formula	space group	system	functional	remark	result
amorphous InGaZnO4 (cooled at 3 K/ps)	-	O atom (bonded to 2 In and 2 Zn at 2.00 to 2.25 Å), defect-free, quenched sample 4	r²SCAN with semicore states	such values missed their lab check; a learned potential made the glass	C_Q(¹⁷O) 1.85 MHz
CH$_{2}$CHC* → CHCHC* + H* on Mo(321)	-	-	harmonic transition-state theory on optB88-vdW//rev-vdW-DF2	the same calculation in rev-vdW-DF2 missed its lab check on barriers	log10 of the forward rate coefficient in s⁻¹ at 200 °C 7.8; log10 of the forward rate coefficient in s⁻¹ at 300 °C 8.8; log10 of the forward rate coefficient in s⁻¹ at 400 °C 9.4; common logarithm of the rate constant of the back reaction in s⁻¹ per site, at 300 °C and unit coverages 4.1
α-quartz silicon(IV) oxide	-	B$_{Si}$–Cu$_{i}$ pair, charge 0, C1 symmetry, local vibrational mode: the highest of 4, mostly of atoms other than the defect's B, in a phonon gap	r²SCAN	-	normalized kinetic energy distribution (KED) weight in the mode for a neighboring O atom 1.51 Å away from the defect's B 0.35; normalized kinetic energy distribution (KED) weight in the mode for a neighboring O atom 1.54 Å away from the defect's B 0.19; squared amplitude of the normalised mass-weighted eigenvector on a nearby Si atom (highest value among 3 such atoms) 0.13; fractional contribution of a nearby silicon atom to the kinetic energy of the mode (2nd highest of 3 such contributions) 0.07; normalized kinetic energy distribution (KED) weight in the mode for a neighboring O atom 1.43 Å away from the defect's B 0.07; normalized kinetic energy distribution (KED) weight in the mode for a neighboring O atom 1.42 Å away from the defect's B 0.05
Ir(Me-amd)(CO) adsorbed on Ir(111)	-	Me-amd: N,N'-dimethylacetamidinate	rev-vdW-DF2	this method missed its lab check	formation energy E$_{f}$ with respect to solid iridium and gaseous CH$_{4}$, NH$_{3}$, H$_{2}$O and H$_{2}$ 4.77 eV
m-hafnium(IV) oxide	-	Os$_{Hf}$, spin-polarized, total moment 1 μB at charge state -1 and 0 μB at charge state -2	HISS	such barriers missed their lab check, and real ones can be far lower	classical thermal barrier for electron capture from the 1D configuration-coordinate model, starting charge state -1 0.01 eV; Marcus-theory energy barrier to electron capture, initial charge -1 0.00 eV
heavily doped InGaZnO$_{4}$ (R3m) in which 3.1×10²¹ sulfur atoms per cm³ replace 6.25% of the oxygen atoms	-	crystal with Ga and Zn in separate layers, periodic array of neutral dopants, site beside 1 Ga and 3 Zn, at the undoped r2SCAN lattice, site symmetry 3m, no spin-orbit coupling	LAK on r²SCAN geometries	the same calculation in HSE06 missed its lab check; another form is close in energy, and other methods may prefer it	calculated change in E$_{g}$ with doping (host-like valence edge to host-like conduction edge) -0.154 eV
FeB-type HfSi	Pnma	(100) top surface, current along [010], single crystal with fully diffuse surfaces	r²SCAN + a Boltzmann size-effect model	not checked against measurements; its bulk resistivity comes from a calculation that missed its lab check	electrical resistivity as a 5 nm thin film at 295 K 44.4 uOhm cm; electrical resistivity as a 10 nm thin film at 295 K 31.7 uOhm cm; electrical resistivity as a 20 nm thin film at 295 K 24.5 uOhm cm
surface reaction CH$_{3}$CO(ads) + O(ads) → CH$_{2}$CO(ads) + OH(ads) on Ru(0001)	-	-	rev-vdW-DF2	the barrier may be too low, as DFT didn't follow the whole path	stretched C-H bond length in the TS geometry (bond breaking) 1.61 Å; d$_{TS}$(H-O), forming bond 1.10 Å; magnitude of the imaginary frequency at the transition state in the rigid-slab approximation 408 1/cm; Bader charge on the adsorbate in the transition state (net) -1.15 e; zero-point vibrational energy correction to the forward reaction barrier -0.13 eV